First-principles data

When the silicon–silicon complex (Si$_{Zr}$–Si$_{Zr}$) in baddeleyite (ZrO$_{2}$) (charge +1, spin 1/2, about C1 symmetry, nucleus: O with 2 Si at 1.66 to 1.88 Å and 1 Zr at 2.37 Å, 4.26 Å from the atom with the most spin) is calculated with PBEsol on HSE06 geometries, the isotropic part of the ¹⁷O hyperfine tensor is -2.04 MHz, the axial component of the ¹⁷O hyperfine tensor, (A∥ − A$_{iso}$)/2 is -5.89 MHz and the net unpaired spin inside the atomic Voronoi polyhedron is 0.035 electrons.
When Hf$_{0.5}$Zr$_{0.5}$O$_{2}$ with the monoclinic P21/c structure and dual cation substitution by Ca (3.12%) and Ta (6.25%) (stress-free, one quasi-random Zr15Hf14Ta2CaO64 cell) is calculated with r2SCAN+rVV10, the ⟨ε^S⟩, static relative permittivity is 19.0, the lowest principal static dielectric constant at constant strain is 15.3, the intermediate principal low-frequency dielectric constant at constant strain, ionic plus electronic is 19.9 and the largest principal low-frequency dielectric constant, clamped (fixed strain) is 21.7.
When cyclo[CCCHCHCHCH] adsorbed on a Si/Ti-terminated C54-TiSi$_{2}$(131) slab (axes a < b < c) is calculated with RPBE//rev-vdW-DF2 (remark: the same calculation in rev-vdW-DF2 missed its lab check), the formation energy with CH$_{4}$(g) and H$_{2}$(g) as reference states is 7.70 eV.
We ran r2SCAN+rVV10 on the etch step (*Si)(*SiH)SiF2 + F2(g) → (*SiH)SiF3 + *SiF (F2 breaking the Si-Si back bond; once the site has reacted with 1 HF) on Si(110) surface with each topmost Si atom bonded to one H atom (1.25 nm² cell) and found that its change in perpendicular dipole moment per cell from the starting surface to the end of the step (positive towards the vacuum, any evolved gas removed) is -0.23 e Å.
When the gas-phase proton-transfer reaction Ru(OH)$_{2}$Cl$_{2}$ + H$_{2}$O → Ru(OH)$_{3}$Cl + HCl is calculated with PW6B95-D3(BJ)//ωB97X-D3(BJ) (remark: the same calculation in ωB97M-V missed its lab check on activation energies; the saddle lies below the separated products), the activation enthalpy at 298 K relative to the separated reactants on the singlet surface is -5.1 kJ mol⁻¹.
When interstitial O near the interface of amorphous Al2O3 on amorphous InGaZnO4 (2.3 Å into the amorphous Al2O3 from interface 1, bonded to 1 Al + 1 In + 1 O at charge +1, bonded to 2 Al + 1 In at charge -2, Fermi level at the VBM of amorphous InGaZnO4, against O2 molecules) is calculated with HSE06 hybrid DFT (remark: one site in one model; includes a wider rearrangement of the stack; the defect moves or rebonds away from this site; not converged with the cell's size; its depth differs with its charge; not checked against measurements), the ΔE$_{f}$, charge state -2 is 4.20 eV.
We ran rev-vdW-DF2 on η2-CuAl(001) (Al/Cu-terminated, axes b < c < a) with an OH adlayer (1.23 nm² cell) (remark: the surface itself rearranges; lies above a mixture of thinner and denser layers in rev-vdW-DF2) and found that its surface work function at 2.4 adsorbates/nm² is 3.90 eV and its average Bader charge per adsorbate at a coverage of 2.4 nm⁻² is -0.90 e.
We ran r2SCAN meta-GGA on the carbon–gallium complex (C$_{i}$–Ga$_{Si}$) in 4H-SiC in #186 (in its lowest form at each charge) (remark: not checked against measurements) and found that its P$_{min}$ (q = 0), lowest principal value of the elastic dipole tensor P$_{ij}$ (P > 0 for expansion) is 12.7 eV, its second-largest principal component of the elastic dipole tensor for charge state 0 (positive if the defect expands the lattice) is 16.2 eV and its maximum eigenvalue of the elastic dipole tensor P$_{ij}$ for q = 0 (positive = expansive) is 34.7 eV.
When the band of the Si-P stretch of PH2 bonded to Si (mixed with the motion of the slab's own bonds; one mode per cell) at the reacting site after the step PH3(g) → PH2* + H* (at the two atoms of one dimer (bare Si and bare Si)) on 2×1 reconstruction of clean Si$_{0.75}$Ge$_{0.25}$(001) (2.4 nm² cell) is calculated with rev-vdW-DF2 (remark: the product may have lower forms), the average length of the bonds undergoing the stretching vibration is 2.285 Å.
We ran HSE06 on r2SCAN+rVV10 geometries on boron- and lutetium-codoped wurtzite AlN, with 16.7% and 16.7% of cation sites occupied, respectively (stress-free, one quasi-random Al32B8Lu8N48 cell, lowest unconstrained path found for polarization reversal in 48 formula units) (remark: not checked against measurements) and found that its ferroelectric switching barrier is 27.0 meV per formula unit.
We ran HSE06 hybrid DFT on an O vacancy with added 2 H near the interface of amorphous Al2O3 on amorphous SiO2 (5.2 Å into the amorphous Al2O3 from interface 1) (remark: one site in one model; one charge is only metastable; the passivant doesn't stay bonded at the defect; includes a wider rearrangement of the stack; this method missed its lab check) and found that its +2/+1 trap level above the valence band edge of amorphous Al$_{2}$O$_{3}$ is 6.86 eV.
We ran DFT (PBEsol) on (In, Sb) co-doped anatase TiO$_{2}$ (1 In_Ti + 1 Sb_Ti in 16 f.u.) (lowest arrangement found, stress-free, space group P1, the ideal anatase cell's axes a ≤ b) (remark: not checked against measurements; functionals disagree on whether it's polar; the cell is polar, so this may be a frozen ferroelectric's response; includes local shifts around the defects) and found that its ionic dipole moment per unit volume from formal charges is 1.6 μC/cm2.
When a Cl atom (bonded to Sn, and to Al of the surface) of intact adsorbed SnCl4 on clean (0001)-oriented α-Al$_{2}$O$_{3}$ surface (coverage 0.73 per nm²) is calculated with r2SCAN+rVV10 (remark: partly dissociated, with a bond stretched by over 18%; at best metastable, as a reacted form is lower), the d_Cl-Sn is 2.65 Å, the Cl–Al(surf) bond length is 2.23 Å and the vertical distance above the highest heavy atom of the adsorbate-free surface is 2.5 Å.
We ran r2SCAN on r2SCAN+rVV10 geometries on a surface Hf atom (bonded to 7 O; 2.0 Å below the adsorbate-free surface's top heavy atom) beside reacted HCl (split into Cl (on Hf) and H (on O)) on hydroxylated monoclinic HfO2(-111), with 2.3 terminal OH, 2.3 bridging OH and 2.3 H2O per nm² (coverage 0.76 per nm²) (remark: other products may be lower) and found that its ground-state q$_{Bader}$(Hf) is 2.68 e and its final-state Bader charge of Hf, including the core-hole charge is 2.83 e.
We ran LAK on r2SCAN geometries on an O atom (of a hydroxyl; neighbours In at 2.19 Å (which has 6 O), In at 2.20 Å (4 O); H at 0.992 Å; 0.99 Å from the defect) at interstitial H (charge -1; as a hydroxyl; nearest metals In at 2.7 Å, In at 2.8 Å, In at 2.8 Å, In at 3.0 Å and In at 3.0 Å) in amorphous In-Ga-Zn-O (In:Ga:Zn = 10:1:1) (remark: such values missed their lab check; a learned potential made the glass; metals trap two of the electrons, and in HSE06 such forms are almost never as stable as charge +1; includes a lasting rearrangement of the glass; the sign means little, as η is near 1) and found that its electric quadrupole coupling constant C_Q of the O-17 nucleus is -5.11 MHz and its electric field gradient asymmetry parameter is 0.96.
We ran transition-state theory on RPBE with r2SCAN+rVV10's prefactor on a single Ga adatom on Ru(0001) (remark: the same calculation in r2SCAN+rVV10 missed its lab check on barriers; only a scale, as the barrier is under 3 kT) and found that its k$_{hop}$ per path along the easiest direction (T = 250 °C) is 1.5e+11 s⁻¹ and its k$_{hop}$ per path along the easiest direction (T = 400 °C) is 2.7e+11 s⁻¹.
We ran HSE06 on r2SCAN+rVV10 geometries on the non-polar Pbcn phase of HfO$_{2}$ with 6.25% of the cations replaced by La and 1.56% of the O sites vacant for charge compensation (clamped to the polar phase's (111) plane at +1% biaxial strain, in its own lowest orientation, one quasi-random Hf30La2O63 cell) (remark: not checked against measurements) and found that its calculated energy band gap (counting any defect levels) is 5.1 eV.
We ran HSE06 on r2SCAN geometries on the metal atom (of those within 4 Å) whose 1s level changes most at an O vacancy (charge +2) in gallium zinc oxide (amorphous, 1 Ga per 2 Zn) (remark: such values missed their lab check; a learned potential made the glass; some sites include a lasting rearrangement of the glass) and found that its magnitude of the ⁷¹Ga quadrupole coupling constant C_Q, averaged over 6 sites where the metal is Ga is 43.1 MHz, its minimum absolute ⁷¹Ga quadrupolar coupling constant C_Q among 6 sites where that atom is Ga is 14.0 MHz, its maximum absolute ⁷¹Ga quadrupolar coupling constant C_Q among 6 sites where that atom is Ga is 69.5 MHz, its 1σ spread in the absolute ⁷¹Ga quadrupole coupling constant C_Q across 6 sites where the atom is Ga is 27.3 MHz, its mean magnitude of the ⁷¹Ga quadrupole coupling constant C_Q over the 3 sites bonded to 3 O is 67.7 MHz and its mean magnitude of the ⁷¹Ga quadrupole coupling constant C_Q over the 3 sites bonded to 4 O is 18.5 MHz.
We ran rev-vdW-DF2 on an ordered monolayer of the phosphonic acid C6H2F5O3P (R-PO(OH)2 → RPO3H* + ½ H2, R = pentafluorophenyl) on (111) face of bare platinum (3 molecules per nm², 1 per cell) (remark: this kind of calculation missed its lab check) and found that its adlayer thickness from the outermost atom of the uncoated surface to that of the adsorbates, disregarding hydrogen is 8.2 Å.
We ran BEEF-vdW on rev-vdW-DF2 geometries on an ordered monolayer of the alcohol C4H10O (R-OH → RO* + ½ H2, R = butyl) on (111) face of bare silver (3.97 molecules per nm², 2 per cell) (remark: not checked against measurements) and found that its energy change per molecule on reaction of the gas with the uncoated surface (negative if energy is released) is 0.28 eV and its work function of the unfunctionalized surface is 4.64 eV.
When an O atom (bonded to 3 In; to 4 In without the defect; 2.84 Å from the defect) at an O vacancy with one H 3.9 Å away (charge +1; as H on metal; the missing O was bonded to 1 In and 3 Zn; the metals nearest to the vacant site are Zn at 2.0 Å, Zn at 2.1 Å, Zn at 2.4 Å, In at 2.5 Å and In at 3.0 Å) in amorphous In-Ga-Zn-O (In:Ga:Zn = 3:1:1) is calculated with LAK on r2SCAN geometries (remark: such values missed their lab check; a learned potential made the glass), the electric quadrupole coupling constant C_Q of the O-17 nucleus is 4.08 MHz.
When vacancy-compensated Cr-doped HfO$_{2}$ in the antipolar Pbca structure, 12.5% Cr on cation sites, 3.12% V_O on O sites (stress-free, one quasi-random Hf28Cr4O62 cell) is calculated with HSE06 on r2SCAN+rVV10 geometries (remark: not checked against measurements), the calculated energy band gap (counting any defect levels) is 4.3 eV.
When an arsenic interstitial (As$_{i}$) in rock salt PbS is calculated with HSE06 hybrid DFT (remark: a lower state may be missing; the guest may have taken a host atom's site; spin-orbit coupling matters here, and is left out; this method missed its lab check), the (+3/+1) thermodynamic transition level above the valence band edge is 0.36 eV and the (+3/+1) thermodynamic transition level below the conduction band edge is 0.45 eV.
When boron-site iron (Fe$_{B}$) in zinc blende BN (net spin 5 μB at charge 0 and 4 μB at charge -1) is calculated with DD-r2SCAN (remark: such values missed their lab check), the reorganisation energy λ for q = 0, starting at the q = -1 equilibrium geometry is 0.41 eV, the mean number of phonons emitted (Huang–Rhys factor) on relaxing in charge state 0 from the charge -1 geometry is 3.0, the effective phonon energy ħΩ in charge state 0, along the 0/-1 configuration coordinate is 126 meV, the reorganisation energy λ for q = -1, starting at the q = 0 equilibrium geometry is 0.42 eV, the mean number of phonons emitted (Huang–Rhys factor) on relaxing in charge state -1 from the charge 0 geometry is 3.0 and the effective phonon energy ħΩ in charge state -1, along the 0/-1 configuration coordinate is 128 meV.
We ran PBE0-D3(BJ)//ωB97X-D3(BJ) on the gas-phase insertion pathway from InF$_{3}$ + SiHCl to In(SiHClF)F$_{2}$ and found that its enthalpy of reaction at 298 K is -337.2 kJ mol⁻¹.
We ran r2SCAN+rVV10 on the band of the Hf-O stretch of O bonded to Hf and La (mixed with the Si-O stretch of OH bonded to Hf and Si; one mode per cell) at the reacting site after the step La-O-H* + HfCl4 → La-O-HfCl3* + HCl (earlier: LaCp3 binds at O-H and loses Cp as CpH, then H2O replaces the grafted group's Cp with OH, releasing CpH (twice)) on (101)-oriented alpha-cristobalite SiO$_{2}$ with 4.9 Q3 Si-OH surface sites per nm² (1.6 nm² cell) (remark: the product may have lower forms) and found that its average length of the bonds undergoing the stretching vibration is 1.835 Å, its longitudinal Cartesian force constant between the bonded atoms is 32.6 eV/Å² and its weight of the assigned motion in the band is 56 %.
We ran G0W0@ωB97X-D3(BJ)//ωB97X-D3(BJ) on gaseous Pt(MeCp)Me2 (name: dimethyl(methylcyclopentadienyl)platinum) (remark: not checked against measurements) and found that its binding energy of the occupied level numbered 7 from the HOMO, degenerate sets counted once is 9.8 eV, its binding energy of the occupied level numbered 8 from the HOMO, degenerate sets counted once is 10.6 eV, its binding energy of the occupied level numbered 9 from the HOMO, degenerate sets counted once is 11.0 eV, its binding energy of the occupied level numbered 10 from the HOMO, degenerate sets counted once is 11.8 eV, its binding energy of the occupied level numbered 11 from the HOMO, degenerate sets counted once is 12.7 eV and its binding energy of the occupied level numbered 12 from the HOMO, degenerate sets counted once is 12.9 eV.
When a normal Al–O bond near the Al$_{2}$SiO$_{5}$/GaN interface on the (0001) face (1.1 Å into the amorphous Al2SiO5 from interface 2, the N face, (000-1), of GaN against Al2SiO5, total charge 0, reaction: Al-O + H2 → Al-H + H-O) is calculated with r2SCAN meta-GGA (remark: one path at one site in one model; the bonds that change differ from those named; the products have a lower arrangement; not checked against measurements), the reverse energy barrier is 0.64 eV and the reaction energy is 0.65 eV.
When titanium-site osmium (Os$_{Ti}$) in rutile (TiO$_{2}$) (net spin 1 μB at charge +3 and 2 μB at charge +2) is calculated with DD-r2SCAN (remark: depends on the cell's size; the host also self-traps holes; such values missed their lab check), the vertical emission energy for recombination of a valence band hole with the defect in charge state +2 is 0.44 eV and the E$_{opt}$ (vertical), hole photoionization to the valence band from charge +3 is 1.92 eV.
When a lone Ge adatom on bare wurtzite ZnO(10$\bar{1}$0) is calculated with transition-state theory on rev-vdW-DF2 with r2SCAN+rVV10's prefactor (remark: the same calculation in r2SCAN+rVV10 missed its lab check on barriers; the adatom is metastable, as it's lower once it enters or rearranges the surface; the prefactor is assumed, and may be tenfold off; only a scale, as the barrier is under 3 kT), the k$_{hop}$ per path along the easiest direction (T = 400 °C) is 1.2e+11 s⁻¹.
When Os migration by the vacancy mechanism in IrO2 in P42/mnm (on Ir's site, paired with a vacancy of Ir) is calculated with RPBE on r2SCAN geometries (remark: the same calculation in r2SCAN missed its lab check), the Q at fixed vacancy concentration is 4.03 eV.
We ran one-shot HSE06 on r2SCAN+rVV10 orbitals and geometries on a free-standing ($\bar{1}$11) slab of monoclinic (P21/c) Hf$_{0.5}$Zr$_{0.5}$O$_{2}$ with 6 cation layers (Hf and Zr in alternate planes, 2×1 cell, bare, doped with 1 Si for Hf per 88 Å² cell, dopants in the middle layers) (remark: not checked against measurements; the k-mesh can miss a band edge) and found that its ionization energy (IE) on the side with the higher vacuum energy is 7.58 eV, its IP (surface with the lower vacuum level) is 7.38 eV, its depth of the conduction band minimum below the higher of the two surface vacuum levels is 2.61 eV, its electron affinity relative to the lower of the film's two vacuum levels is 2.41 eV and its calculated energy band gap (counting any surface states) is 5.0 eV.